First-principles data

HISS predicts that a (11-20)-oriented surface of trigonal BaRhTeO6 [P312, trigonal] (7.8 Å thick layer) has a magnetic moment per atom of 0.11 μB per atom.
PBEsol predicts that a (10-10) film of Sc3Ir2In3 (thickness ≈ 13 Å, indices referred to the ordered cell) has a calculated band gap of 0.00 eV.
HSE06 gives La_{Th} in monoclinic K2BaThS4 [P2/m, monoclinic] (1 in every 4 substituted) a calculated largest spacing between adjacent energy levels near the Fermi level of 3.362 eV and a calculated E_LUMO − E_HOMO of 0.000 eV.
PBEsol predicts that a (10-10)-oriented surface of trigonal TaCrN [P31m, trigonal] (13.1 Å thick layer) has a mean density of states in a window of roughly ±0.2 eV centred on E_F of 0.719 states/eV per atom, a spin polarisation near the Fermi level of -0.20 % and a highest spin magnetic moment among all atomic sites of 0.947 μB.
r²SCAN predicts that V_{Ba}⁰ (site 3 of 3) in monoclinic Ba3LaS4 [P2/c, monoclinic] (supercell of 32 atoms) has a mean density of states in a window of roughly ±0.4 eV centred on E_F of 0.242 states/eV per atom.
SevenNet-l3i5+D3(BJ) (machine-learned potential) predicts that Cu_{i}⁰ in monoclinic ordered In0.5Ga0.5N [Cc, monoclinic] (32-atom supercell, referenced to the pure elements) has an E_f of 3.24 eV.
r²SCAN gives the (11-20) surface of LiBa2CuP2 [P-6m2] (4.3 Å film) an ionization potential (IP) of 2.16 eV.
r2SCAN+SOC predicts that a (10-10)-oriented surface of hexagonal Y3IrPd2Al3 [P-62m, hexagonal] (12.1 Å thick layer) (remark: doubtful: it includes the strain energy of another functional's geometry) has a surface energy σ of 1.38 J/m^2.
r²SCAN predicts that Pt_{Nb} (12-fold site) in tetragonal Nb5Se4 [I4/m, tetragonal] (dopant: Pt, 20%) has an a of 10.11 angstrom, a cell length c of 3.278 angstrom, an average bond length at the dopant site (12 nearest neighbors) of 2.900 angstrom and a volumetric strain based on volume per atom of -1.866 %.
MEAM (force field) gives tetragonal Co2Ni [I4/mmm, tetragonal] (remark: without LO-TO splitting) a highest Γ-point phonon frequency of 280 cm⁻¹.
r²SCAN predicts that Sc_{Ga}⁰ in hexagonal Sc10Ga3Sb3 [P-62m, hexagonal] (32-atom supercell, referenced to the pure elements) has an E_f of 2.91 eV.
PET-MAD-S 1.6 (machine-learned potential) gives Pt_{Ag} in monoclinic Ag4Zn [C2/m, monoclinic] (1 in every 24 substituted) a substitution energy of -0.57 eV.
r2SCAN+D3(BJ) gives a (110)-oriented surface of tetragonal NbRh4Al5 [P4/mmm, tetragonal] (4.2 Å thick layer) (remark: doubtful: it includes the strain energy of another functional's geometry) a surface energy σ of 2.39 J/m^2.
PET-OMAD-S (machine-learned potential) gives hexagonal CaIn2Bi2 [P63/mmc, hexagonal] a minimum optical phonon frequency ω_min at the Γ point (imaginary modes negative) of 15.58 cm⁻¹.
r²SCAN predicts that tetragonal FeRuCo4Ga8 [P4/mmm, tetragonal] (remark: doubtful) has an atomic volume of 13.5 Å³ per atom.
PBEsol gives NiPO4 [I41md] a ΔE_f of -1.46 eV per atom.
r²SCAN predicts that trigonal Ni9Ga3BC2 [P-3m1, trigonal] has an atomic volume of 10.6 Å³ per atom.
HSE06 gives tetragonal NaAg2Cl3 [I4/mmm, tetragonal] an a of 3.974 angstrom, a cell length c of 16.84 angstrom, a density of 4.310 g/cm^3, a mean NN distance of 2.798 angstrom and a separation of the closest pair of atoms of 2.795 angstrom.
HSE06 gives V_{Rb}⁰ in tetragonal Rb2NaNbOF5 [I4mm, tetragonal] (30-atom supercell, referenced to the pure elements) (remark: doubtful: it includes the strain energy of another functional's geometry) an E_f of 0.82 eV.
PBEsol gives Sb substituting for Ru in CsCl-type RuSi [Pm-3m] (1 in 16) (remark: doubtful: two programs disagree under PBEsol) a substitution energy of 6.31 eV.
r²SCAN predicts that S substituting for Cl in Rb2AgCoCl6 [Fm-3m] (1 in 24) (remark: doubtful: the run may have ended in a false, metastable or unconverged electronic or spin state) has a net μ_spin per cell of 9 μB and a highest spin magnetic moment among all atomic sites of 2.294 μB.
PET-OMat-S (machine-learned potential) predicts that a (101)-oriented surface of tetragonal Sc5RhGa4 [P4/mmm, tetragonal] (12.9 Å thick layer) has a surface energy σ of 1.26 J/m^2.
EAM (force field) gives tetragonal Co4Pt5Ni4 [I4/m, tetragonal] an atomic volume of 12.3 Å³ per atom.
HSE06 gives Ra substituting for Cs in CsK2Sb [Fm-3m] (1 in 8) a calculated largest spacing between adjacent energy levels near the Fermi level of 1.259 eV and a calculated E_LUMO − E_HOMO of 0.000 eV. In experiments on CsK2Sb (cubic, Fm-3m), the band gap is 1.0 eV (p-type photocathode).